First-principles data

Crystal & Symmetry & observed & Method & Result \\
\hline
Fe3Ni3Pt2 & Pmmm & - & r²SCAN & site-resolved magnetic moment (Pt) 0.38 Bohr magnetons \\
Tl3GdP2S8 & P21 & - & r2SCAN+rVV10 & site-resolved magnetic moment (Gd) 6.98 Bohr magnetons \\
Ta$_{2}$CrRu$_{5}$B$_{2}$ & P4/mbm, no. 127 & - & r²SCAN & site-resolved magnetic moment (Ta) -0.03 Bohr magnetons; site-resolved magnetic moment (Cr) 2.13 Bohr magnetons \\
rock salt europium monoxide & - & ordered moment = 6.9 μB (rock salt, for Eu) & r²SCAN & site-resolved magnetic moment (Eu) 6.65 Bohr magnetons; site-resolved magnetic moment (O) -0.09 Bohr magnetons \\
EuNpO$_{3}$ & Pnma, no. 62 & - & r2SCAN+U & site-resolved magnetic moment (Eu) 6.61 Bohr magnetons; site-resolved magnetic moment (Np) 2.73 Bohr magnetons \\
Mn$_{3}$TiO$_{8}$ & P6$_{3}$mc, no. 186 & - & r2SCAN+U & site-resolved magnetic moment (Mn) 2.65 Bohr magnetons; site-resolved magnetic moment (Ti) 0.05 Bohr magnetons \\
Ca$_{2}$CuN$_{2}$ & I4/mmm, no. 139 & - & r²SCAN & site-resolved magnetic moment (Cu) 0.27 Bohr magnetons; site-resolved magnetic moment (N) 0.26 Bohr magnetons \\
RbNiUSe$_{3}$ & Cmcm, no. 63 & - & r2SCAN+rVV10 & site-resolved magnetic moment (Ni) -0.84 Bohr magnetons; site-resolved magnetic moment (U) 1.95 Bohr magnetons \\
Mn(NH$_{2}$SO$_{3}$)$_{2}$·4H$_{2}$O & P2$_{1}$/c, no. 14 & - & r2SCAN+U+rVV10 & site-resolved magnetic moment (Mn) 4.28 Bohr magnetons \\
K$_{4}$Co(PO$_{4}$)$_{2}$ & C2/m, no. 12 & - & r2SCAN+U & site-resolved magnetic moment (Co) 2.64 Bohr magnetons \\
monoclinic UK2I2Cl4 & C2/m & - & r2SCAN+U & site-resolved magnetic moment (U) 1.87 Bohr magnetons \\
V$_{4}$OF$_{11}$ & P1, no. 1 & - & r2SCAN+U & site-resolved magnetic moment (O) -0.18 Bohr magnetons \\
Y2V4Fe3C3 & C2/c & - & r²SCAN & site-resolved magnetic moment (Y) -0.11 Bohr magnetons \\
Sc$_{2}$HfIn & P2$_{1}$/m, no. 11 & - & r²SCAN & site-resolved magnetic moment (Hf) 0.34 Bohr magnetons; site-resolved magnetic moment (In) -0.03 Bohr magnetons \\
Rb$_{3}$Ac$_{2}$PuSe$_{6}$ & C2/m, no. 12 & - & r2SCAN+rVV10 & site-resolved magnetic moment (Pu) 4.86 Bohr magnetons \\
Na$_{2}$InPuF$_{8}$ & Pmmm, no. 47 & - & r²SCAN & site-resolved magnetic moment (Pu) 4.44 Bohr magnetons \\